Simulation summary

With HSE06, we obtain for a complex of fluorine replacing oxygen and yttrium replacing zirconium in ordered Hf₀.₅Zr₀.₅O₂ (Pc) (polar orthorhombic phase, Hf and Zr in alternate (001) planes, charge +1, spin 1/2, on the O site with 1 Hf and 2 Zr at a mean 2.11 Å, about C1 symmetry, nucleus: Hf with 7 O at 2.04 to 2.22 Å, 2.17 Å from the atom with the most spin) (remark: a lower, rearranged state exists; the isotropic part lacks core polarization) an isotropic ¹⁷⁷Hf hyperfine coupling a of -20.4 MHz and an axial ¹⁷⁷Hf hyperfine coupling b (A∥ = a + 2b) of -0.72 MHz.